Calculated properties

| Formula | Case | Functional | Remark | Result |
|---|---|---|---|---|
| Si0.5Ge0.5(100) with OH and H coadsorbed at the Si and Ge sites, respectively, of every dimer, on alternate sides of the row | surface Ge atom (bonded to O, 2 Si and Ge; 3.0 Å below the adsorbate-free surface's top heavy atom) beside intact adsorbed RuO4, coverage 0.82 per nm² | HSE06 ΔSCF on r²SCAN+rVV10 geometries | its lab check passed, but had no case like this; one random arrangement of the alloy; a 3p hole stands in for the 3d one; at best metastable, as a reacted form is lower; a bond of the surface opens | EB(Ge 3d5/2) (adsorbate-free surface E_vac = 0, calibrated to one experimental line) 34.44 eV; Ge 3d5/2 CLS relative to the substrate component 1.02 eV |
| pristine p(2×2)-reconstructed Ge(100) with buckled dimers | surface Ge atom (bonded to 3 Ge, and to C of the adsorbate; 0.3 Å below the adsorbate-free surface's top heavy atom; Ge-Ge 2.50 to 2.63 Å, Ge-adsorbate C 1.98 Å) beside the adsorbed product of the step ZnEt* → Zn* + Et* (earlier: ZnEt2 dissociates at its bond to Et), coverage 0.78 per nm² | PBEsol ΔSCF on r²SCAN+rVV10 geometries | its lab check passed, but had no case like this; a 3p hole stands in for the 3d one; the product may have lower forms | EB(Ge 3d5/2) (adsorbate-free surface E_vac = 0, calibrated to one experimental line) 33.89 eV; Ge 3d5/2 CLS relative to the substrate component 0.07 eV |
| hydroxylated (-111) surface of monoclinic HfO2 with 2.3 terminal and 2.3 bridging OH groups per nm² | Ge atom (bonded to 4 Cl, and to 2 O of the surface) of intact adsorbed GeCl4, coverage 0.76 per nm² | HSE06 ΔSCF on r²SCAN+rVV10 geometries | its lab check passed, but had no case like this; a 3p hole stands in for the 3d one; at best metastable, as a reacted form is lower | EB(Ge 3d5/2) (adsorbate-free surface E_vac = 0, calibrated to one experimental line) 37.02 eV |